formula & space group & experimental value & functional & result \\
\hline
zinc-blende CdTe & - & linear thermal expansion coefficient 4.9 10⁻⁶/K (300 K) & r2SCAN+rVV10 & r2SCAN full-QHA average linear CTE at room temperature 4.6 ppm/K; fraction of the positive contribution to thermal expansion canceled by modes with negative Grüneisen parameters at room temperature (r2SCAN) 56 % \\
B20 OsSi & - & - & r2SCAN & r2SCAN full-QHA average linear CTE at room temperature 4.4 ppm/K; fraction of the positive contribution to thermal expansion canceled by modes with negative Grüneisen parameters at room temperature (r2SCAN) 0.00 % \\
K$_{6}$Mg$_{3}$As$_{4}$S$_{12}$ & I$\bar{4}$3d & - & r2SCAN & r2SCAN full-QHA average linear CTE at room temperature 11.5 ppm/K; fraction of the positive contribution to thermal expansion canceled by modes with negative Grüneisen parameters at room temperature (r2SCAN) 18 % \\
PdAg & P63/mmc & - & r2SCAN & r2SCAN full-QHA average linear CTE at room temperature 16.5 ppm/K; fraction of the positive contribution to thermal expansion canceled by modes with negative Grüneisen parameters at room temperature (r2SCAN) 0.00 % \\
rock-salt CaO & Fm-3m & linear thermal expansion coefficient 13 10⁻⁶/K (ceramic, 293 to 1273 K) & r2SCAN & r2SCAN full-QHA average linear CTE at room temperature 12.2 ppm/K; fraction of the positive contribution to thermal expansion canceled by modes with negative Grüneisen parameters at room temperature (r2SCAN) 0.00 %; absolute deviation of the average CLTE at room temperature from 17 × 10⁻⁶/K, calculated with r²SCAN 5.4 ppm/K \\
BeMoO$_{4}$ & P3$_{1}$21 & - & r2SCAN & r2SCAN full-QHA average linear CTE at room temperature 17.6 ppm/K; fraction of the positive contribution to thermal expansion canceled by modes with negative Grüneisen parameters at room temperature (r2SCAN) 4 % \\
spinel MgRh2O4 & Fd-3m & - & r2SCAN & r2SCAN full-QHA average linear CTE at room temperature 4.6 ppm/K; fraction of the positive contribution to thermal expansion canceled by modes with negative Grüneisen parameters at room temperature (r2SCAN) 7 %; ratio of lattice thermal conductivity to coefficient of linear thermal expansion at room temperature (r2SCAN) 12.19 MW/m \\
Ra$_{4}$Re$_{6}$O$_{19}$ & I23 & - & r2SCAN & r2SCAN full-QHA average linear CTE at room temperature 5.7 ppm/K; fraction of the positive contribution to thermal expansion canceled by modes with negative Grüneisen parameters at room temperature (r2SCAN) 0.00 %; r2SCAN-estimated thermal pressure coefficient αK_T at high temperature 2.87 MPa/K \\
α-MnSe & Fm-3m & - & r2SCAN & r2SCAN full-QHA average linear CTE at room temperature 17.9 ppm/K; fraction of the positive contribution to thermal expansion canceled by modes with negative Grüneisen parameters at room temperature (r2SCAN) 1 % \\
Cu$_{6}$SnSb & P$\bar{6}$m2 & - & r2SCAN & r2SCAN full-QHA average linear CTE at room temperature 25.6 ppm/K; fraction of the positive contribution to thermal expansion canceled by modes with negative Grüneisen parameters at room temperature (r2SCAN) 0.00 % \\
Sc$_{2}$InS$_{4}$ & C2/m & - & r2SCAN & r2SCAN full-QHA average linear CTE at room temperature 7.0 ppm/K; fraction of the positive contribution to thermal expansion canceled by modes with negative Grüneisen parameters at room temperature (r2SCAN) 28 % \\
CaVO$_{2}$ & R$\bar{3}$m & - & r2SCAN & r2SCAN full-QHA average linear CTE at room temperature 9.4 ppm/K; fraction of the positive contribution to thermal expansion canceled by modes with negative Grüneisen parameters at room temperature (r2SCAN) 0.00 % \\
Ni$_{3}$CuGe$_{6}$ & I4/mmm & - & r2SCAN & r2SCAN full-QHA average linear CTE at room temperature 19.7 ppm/K; fraction of the positive contribution to thermal expansion canceled by modes with negative Grüneisen parameters at room temperature (r2SCAN) 0.00 %; absolute deviation of the average CLTE at room temperature from 21 × 10⁻⁶/K, calculated with r²SCAN 3.6 ppm/K \\
Hf2B2N & R-3m & - & r2SCAN & r2SCAN full-QHA average linear CTE at room temperature 5.9 ppm/K; fraction of the positive contribution to thermal expansion canceled by modes with negative Grüneisen parameters at room temperature (r2SCAN) 0.00 %; minimum principal CTE α$_{min}$ at room temperature (r2SCAN) 5.5 ppm/K; r2SCAN linear thermal expansion coefficient (LTEC) along the direction of maximum expansion at room temperature 6.1 ppm/K \\
Ti2Cu2B3 & Cmcm & - & r2SCAN & r2SCAN full-QHA average linear CTE at room temperature 8.4 ppm/K; fraction of the positive contribution to thermal expansion canceled by modes with negative Grüneisen parameters at room temperature (r2SCAN) 0.00 % \\
Cu3Cd2Zn & P63/mmc & - & r2SCAN & r2SCAN full-QHA average linear CTE at room temperature 21.3 ppm/K; fraction of the positive contribution to thermal expansion canceled by modes with negative Grüneisen parameters at room temperature (r2SCAN) 0.00 % \\
FeB-type MnB & Pnma & - & r2SCAN & r2SCAN full-QHA average linear CTE at room temperature 7.2 ppm/K; fraction of the positive contribution to thermal expansion canceled by modes with negative Grüneisen parameters at room temperature (r2SCAN) 0.00 % \\
BaLaOF3 & P4/nmm & - & r2SCAN & r2SCAN full-QHA average linear CTE at room temperature 17.5 ppm/K; fraction of the positive contribution to thermal expansion canceled by modes with negative Grüneisen parameters at room temperature (r2SCAN) 0.00 %; absolute deviation of the average CLTE at room temperature from 17 × 10⁻⁶/K, calculated with r²SCAN 1.1 ppm/K \\
Hf$_{3}$TaNi$_{2}$ & Fd$\bar{3}$m & - & r2SCAN & r2SCAN full-QHA average linear CTE at room temperature 7.8 ppm/K; fraction of the positive contribution to thermal expansion canceled by modes with negative Grüneisen parameters at room temperature (r2SCAN) 0.00 %; thermal mismatch stress per kelvin on silicon (r2SCAN thermal expansion) 1.09 MPa/K \\
La$_{3}$Au$_{3}$As$_{4}$ & I$\bar{4}$3d & - & r2SCAN & r2SCAN full-QHA average linear CTE at room temperature 17.0 ppm/K; fraction of the positive contribution to thermal expansion canceled by modes with negative Grüneisen parameters at room temperature (r2SCAN) 0.00 % \\
delafossite CuScO2 & R-3m & - & r2SCAN & r2SCAN full-QHA average linear CTE at room temperature 3.7 ppm/K; fraction of the positive contribution to thermal expansion canceled by modes with negative Grüneisen parameters at room temperature (r2SCAN) 37 %; ratio of lattice thermal conductivity to coefficient of linear thermal expansion at room temperature (r2SCAN) 6.26 MW/m \\
Mg$_{3}$Ta$_{6}$O$_{11}$ & P$\bar{3}$m1 & - & r2SCAN & r2SCAN full-QHA average linear CTE at room temperature 5.4 ppm/K; fraction of the positive contribution to thermal expansion canceled by modes with negative Grüneisen parameters at room temperature (r2SCAN) 1 %; ratio of lattice thermal conductivity to coefficient of linear thermal expansion at room temperature (r2SCAN) 3.23 MW/m \\
PdBi & P6$_{3}$/mmc & - & r2SCAN & r2SCAN full-QHA average linear CTE at room temperature 14.5 ppm/K; fraction of the positive contribution to thermal expansion canceled by modes with negative Grüneisen parameters at room temperature (r2SCAN) 0.00 % \\
Hf2Ni & I4/mcm & - & r2SCAN & r2SCAN full-QHA average linear CTE at room temperature 10.6 ppm/K; fraction of the positive contribution to thermal expansion canceled by modes with negative Grüneisen parameters at room temperature (r2SCAN) 0.00 %; thermal mismatch stress per kelvin on silicon (r2SCAN thermal expansion) 0.87 MPa/K \\
Na5Pr4Ge4O16F & I-4 & - & r2SCAN & r2SCAN full-QHA average linear CTE at room temperature 14.9 ppm/K; fraction of the positive contribution to thermal expansion canceled by modes with negative Grüneisen parameters at room temperature (r2SCAN) 0.00 %; absolute deviation of the average CLTE at room temperature from 17 × 10⁻⁶/K, calculated with r²SCAN 3.2 ppm/K \\
Be$_{6}$SiO$_{8}$ & I$\bar{4}$2m & - & r2SCAN & r2SCAN full-QHA average linear CTE at room temperature 4.9 ppm/K; fraction of the positive contribution to thermal expansion canceled by modes with negative Grüneisen parameters at room temperature (r2SCAN) 0.00 %; ratio of lattice thermal conductivity to coefficient of linear thermal expansion at room temperature (r2SCAN) 20.94 MW/m \\
Ho$_{5}$Al$_{4}$ & P6$_{3}$/mcm & - & r2SCAN & r2SCAN full-QHA average linear CTE at room temperature 13.6 ppm/K; fraction of the positive contribution to thermal expansion canceled by modes with negative Grüneisen parameters at room temperature (r2SCAN) 0.00 % \\
Fe$_{3}$RuS$_{8}$ & P2/m & - & r2SCAN+rVV10 & r2SCAN full-QHA average linear CTE at room temperature 7.6 ppm/K; fraction of the positive contribution to thermal expansion canceled by modes with negative Grüneisen parameters at room temperature (r2SCAN) 0.00 % \\
LaPd3Se4 & Pm-3n & - & r2SCAN & r2SCAN full-QHA average linear CTE at room temperature 8.8 ppm/K; fraction of the positive contribution to thermal expansion canceled by modes with negative Grüneisen parameters at room temperature (r2SCAN) 7 %; r2SCAN-estimated thermal pressure coefficient αK_T at high temperature 2.34 MPa/K \\
LiTi$_{2}$N$_{3}$ & Immm & - & r2SCAN & r2SCAN full-QHA average linear CTE at room temperature 15.1 ppm/K; fraction of the positive contribution to thermal expansion canceled by modes with negative Grüneisen parameters at room temperature (r2SCAN) 0.00 % \\
FeAl2N3 & I-4m2 & - & r2SCAN & r2SCAN full-QHA average linear CTE at room temperature 3.1 ppm/K; fraction of the positive contribution to thermal expansion canceled by modes with negative Grüneisen parameters at room temperature (r2SCAN) 5 %; ratio of lattice thermal conductivity to coefficient of linear thermal expansion at room temperature (r2SCAN) 40.41 MW/m \\
calcite-type ScBO3 & R-3c & linear thermal expansion coefficient 9.72 10⁻⁶/K (calcite type, along c, 298 K) & r2SCAN & r2SCAN full-QHA average linear CTE at room temperature 5.1 ppm/K; fraction of the positive contribution to thermal expansion canceled by modes with negative Grüneisen parameters at room temperature (r2SCAN) 4 %; ratio of lattice thermal conductivity to coefficient of linear thermal expansion at room temperature (r2SCAN) 3.61 MW/m \\